Computed values

| crystal | symmetry | system | theory | result | expt. |
|---|---|---|---|---|---|
| monoclinic Be3ZnO3Se | Pm, monoclinic | - | PBEsol | density 4.197 g/cm³; mean distance to the nearest neighbour 1.731 Å; lattice constant a 5.156 Å; lattice constant b 3.132 Å; lattice constant c 5.396 Å; β of the conventional cell 94.91 ° | - |
| Ta2Al3C4 | P63/mmc | - | PBE | density 8.022 g/cm³; mean distance to the nearest neighbour 2.060 Å; lattice constant a 3.293 Å; lattice constant c 21.64 Å; mean distance from the Ta site to its 6 nearest neighbours 2.330 Å | - |
| orthorhombic InGaPSb | Ima2, orthorhombic | - | PBE | density 4.978 g/cm³; mean distance to the nearest neighbour 2.556 Å; lattice constant a 8.577 Å; lattice constant b 8.602 Å; lattice constant c 12.20 Å | - |
| hexagonal AuCuAl2O4 | P-6m2, hexagonal | - | PBE | density 7.224 g/cm³; mean distance to the nearest neighbour 1.937 Å; lattice constant a 2.910 Å; lattice constant c 11.87 Å; mean distance from the Au site to its 2 nearest neighbours 2.139 Å | - |
| orthorhombic YScBN3 | Imm2, orthorhombic | - | PBEsol | density 4.462 g/cm³; mean distance to the nearest neighbour 1.918 Å; lattice constant a 3.118 Å; lattice constant b 3.758 Å; lattice constant c 11.86 Å; mean distance from the B site to its 6 nearest neighbours 2.105 Å | - |
| Ta3WC4 | Pmmm | - | r²SCAN | density 14.68 g/cm³; mean distance to the nearest neighbour 2.215 Å; lattice constant a 3.137 Å; lattice constant b 4.447 Å; lattice constant c 6.283 Å; mean distance from the W site to its 6 nearest neighbours 2.217 Å | - |
| monoclinic Pt3Cu5 | P2/m, monoclinic | - | PBE | density 13.98 g/cm³; mean distance to the nearest neighbour 2.608 Å; lattice constant a 4.502 Å; lattice constant b 2.753 Å; lattice constant c 8.899 Å; β of the conventional cell 103.5 ° | - |
| LiAlO2 | R3m | - | PBE | density 3.033 g/cm³; mean distance to the nearest neighbour 1.895 Å; lattice constant a 2.841 Å; lattice constant c 15.49 Å; shortest distance from Al to another atom 1.882 Å | LiAlO2 (phase not stated): density 2.554 g/cm³ |
| trigonal Hg4SSeTe2 | P3m1, trigonal | - | r²SCAN | density 7.655 g/cm³; mean distance to the nearest neighbour 2.704 Å; lattice constant a 4.471 Å; lattice constant c 29.29 Å; mean distance from the Hg site to its 4 nearest neighbours 2.744 Å | - |
| L12 Cu3Ag | - | +2% isotropic strain within the (001) plane | r²SCAN | density 9.456 g/cm³; mean distance to the nearest neighbour 2.626 Å; shortest distance from Cu to its first shell of neighbours 2.626 Å; longest distance from Cu to its first shell of neighbours 2.690 Å; strain normal to the (001) plane -2.892 % | - |
| Sn2Si5 | Imma | - | PBE | density 3.792 g/cm³; mean distance to the nearest neighbour 2.445 Å; lattice constant a 3.847 Å; lattice constant b 30.89 Å; lattice constant c 5.569 Å; mean distance from the Sn site to its 4 nearest neighbours 2.881 Å | - |
| cubic AgInIr4O8 | F-43m, cubic | - | PBE | density 10.16 g/cm³; mean distance to the nearest neighbour 2.103 Å; lattice constant a 9.011 Å; mean distance from the Ag site to its 4 nearest neighbours 2.297 Å | - |
| tetragonal TiWO5 | I4mm, tetragonal | - | PBEsol | density 4.252 g/cm³; mean distance to the nearest neighbour 1.849 Å; lattice constant a 5.134 Å; lattice constant c 9.236 Å; mean distance from the Ti site to its 5 nearest neighbours 1.882 Å | - |
| monoclinic AgCrTiS4 | P2/m, monoclinic | - | PBEsol | density 4.432 g/cm³; mean distance to the nearest neighbour 2.412 Å; lattice constant a 5.803 Å; lattice constant b 3.413 Å; lattice constant c 6.361 Å; β of the conventional cell 92.30 ° | - |
| monoclinic In2GeSnO7 | Cm, monoclinic | - | PBE | density 5.602 g/cm³; mean distance to the nearest neighbour 1.909 Å; lattice constant b 9.115 Å; lattice constant c 5.267 Å; β of the conventional cell 101.2 °; mean distance from the Sn site to its 4 nearest neighbours 1.991 Å | - |
| monoclinic HfGe2SiO8 | C2/m, monoclinic | - | PBEsol | density 6.853 g/cm³; mean distance to the nearest neighbour 1.847 Å; lattice constant a 8.787 Å; lattice constant b 5.911 Å; lattice constant c 4.479 Å; β of the conventional cell 91.60 ° | - |